DFT results

DFT (PBEsol) predicts that orthorhombic B2 Fe1 Ni1(010) (No. 26) (3.9 Å film) (remark: doubtful) has a near-Fermi-level density of states (DOS, window half-width ≈ 0.2 eV) of 1.124 states/eV per atom.

MACE-MPA-0 (machine-learned potential) gives 2H-WTe2 (remark: doubtful: it includes the strain energy of another functional's geometry) a ΔE_f of -0.1 eV/atom. In experiments on WTe2 (Pmn21), the formation enthalpy is -38 kJ/mol (single crystal, 298.15 K, fluorine combustion calorimetry).

DFT (PBEsol) gives monoclinic Al1 B4 Ir4 Zn1 (No. 12) a volume of 11 Å3/atom.

MACE-MPA-0 (machine-learned potential) gives tetragonal As1 Ga5 Sb4(100) (No. 82) (19.0 Å film) an E_surf of 0.6 J/m2.

PET-MAD-S 1.6 (machine-learned potential) gives the (010) surface of InGaAlP3 (Imm2) (4.0 Å film) an E_surf of 0.7 J/m2.

PBE+D3(BJ) gives WMoSe3Te (P3m1) a calculated widest band gap in the vicinity of the Fermi level of 0.644 eV and a calculated E_LUMO − E_HOMO of 0.644 eV.

PET-OMAD-S (machine-learned potential) predicts that the neutral V_N defect (next to 3 Hf and 3 Zr) in monoclinic C1 Hf1 N4 Zr4 (No. 12) (30-atom cell, from the pure elements) has an E_form of 3.4 eV.

DFT (PBEsol) gives the C_N defect (next to 6 Ti) in tetragonal N6 Nb2 Ti3 Zr1 (No. 123) (4.17% C) a near-Fermi-level density of states (DOS, window half-width ≈ 0.4 eV) of 0.410 states/eV per atom.

EAM (force field) gives monoclinic Al4 Cu1 (No. 12) a G_VRH of 58.45 GPa, a Hill-averaged Young's modulus of 154.3 GPa, a ν (Hill average) of 0.320, a polycrystalline P-wave velocity of 7.465 km s⁻¹, a shear sound speed (polycrystalline) of 3.842 km s⁻¹ and a Debye temperature Θ_D from the average sound velocity of 526.7 K.

r2SCAN meta-GGA gives the neutral V_Ca defect in tetragonal Ca2 Ge2 Sn1 (No. 127) (30-atom cell) a near-Fermi-level density of states (DOS, window half-width ≈ 0.4 eV) of 0.429 states/eV per atom.

HSE06@PBE predicts that rock salt YN(001) (9.7 Å film) has an IP of 3.9 eV.

DFT (PBE) gives Pt2CdSn (P-6m2) a unit-cell parameter a of 4.145 Å, a unit-cell parameter c of 5.604 Å, a mass density of 12.38 g/cm³, a mean nearest-neighbor separation of 2.770 Å and a minimum interatomic distance of 2.767 Å.

DFT (PBEsol) predicts that the (0001) surface of GaAlO3 (R-3) (8.8 Å film) has a mean nearest-neighbor separation of 1.855 Å, a vertical distance between the film's topmost and bottommost nuclei of 6.870 Å and a minimum interatomic distance of 1.775 Å.

DFT (PBE) predicts that trigonal C1 Mo1 N1 Ta1 (No. 156) has a near-Fermi-level density of states (DOS, window half-width ≈ 0.2 eV) of 0.277 states/eV per atom and an average Fermi velocity of 3.596 10⁵ m/s.

r2SCAN meta-GGA predicts that the neutral V_Sb defect in CuPt-ordered Ga2AsSb (No. 160) (52-atom cell) has an average displacement of first-nearest-neighbor atoms away from the defect site of -0.333 Å and a maximum host-atom displacement of 0.632 Å.

PBE+D3(BJ) predicts that rhombohedral As1 In2 P1(11-20) (No. 160) (8.6 Å film) has a calculated band gap of 1.0 eV.

PET-OMAD-S+D3(BJ) (machine-learned potential) gives tetragonal Cd4 Mg1 Te8 Zn3 (No. 119) a volume of 30 Å3/atom.

r2SCAN+rVV10 predicts that monoclinic Ga1 In4 P2 Sb3 (No. 8) (remark: doubtful: it includes the strain energy of another functional's geometry) has a ΔE_f of -0.2 eV/atom.

PET-MAD-S 1.6 (machine-learned potential) gives the neutral Si_W defect in orthorhombic Mo1 Si6 W2 (No. 69) (27-atom cell, from the pure elements) an E_form of 4.6 eV.

DFT (PBE) gives the (110) surface of PtAl (P4/mmm) (13.7 Å film) a near-Fermi-level density of states (DOS, window half-width ≈ 0.2 eV) of 0.333 states/eV per atom.

DFT (PBEsol) predicts that orthorhombic Br1 Cs1 I5 Rb1 Si1(010) (No. 44) (4.0 Å film) has an E_surf of 0.1 J/m2.

DFT (PBE) gives the neutral V_N defect in orthorhombic N2 O1 Si2 (No. 36) (30-atom cell) a cell spin magnetic moment of 1 Bohr magnetons and a largest local spin magnetic moment μ_spin of 0.171 Bohr magnetons.

PET-MAD-S 1.6 (machine-learned potential) predicts that wurtzite SnC (P63mc) has a volume of 16 Å3/atom.

DFT (PBEsol) predicts that the Ga_Zn defect (site 2 of 2) in rhombohedral Cd2 Hg1 S5 Zn2 (No. 160) (1 in 8) (remark: doubtful) has a ΔE_sub of 1.0 eV.